Calculated properties

- InGaZnO4 (amorphous), H atom (neighbours Zn at 1.71 Å (which has 3 O), In at 1.91 Å (4 O); nearest O at 2.50 and 2.57 Å) at an O vacancy holding one H (charge 0; as H on metal; the missing O was bonded to 3 In and 1 Zn; nearest metals In at 2.1 Å, Zn at 2.3 Å, In at 2.5 Å, In at 2.8 Å and Ga at 3.0 Å): r2SCAN (remark: not checked against measurements; a learned potential made the glass; this form is never the stable one in HSE06) isotropic ¹H HFCC 4.9 MHz, weakest principal hyperfine coupling to the hydrogen-1 nucleus 4.2 MHz, principal ¹H hyperfine coupling constant of intermediate magnitude 4.4 MHz, ¹H hyperfine interaction along the principal axis of strongest coupling 6.2 MHz
- amorphous Ga-Zn oxide (Ga:Zn = 1:2), H atom (neighbours Zn at 1.61 Å (which has 3 O), Zn at 1.75 Å (4 O); nearest O at 2.53 and 2.53 Å) at an O vacancy holding one H (charge 0; as H on metal; the missing O was bonded to 1 Ga and 2 Zn; nearest metals Zn at 1.4 Å, Zn at 2.0 Å, Ga at 2.6 Å, Ga at 3.2 Å and Zn at 3.5 Å): r2SCAN (remark: not checked against measurements; a learned potential made the glass; this form is never the stable one in HSE06) isotropic ¹H HFCC 11.5 MHz, weakest principal hyperfine coupling to the hydrogen-1 nucleus 10.3 MHz, principal ¹H hyperfine coupling constant of intermediate magnitude 10.8 MHz, ¹H hyperfine interaction along the principal axis of strongest coupling 13.5 MHz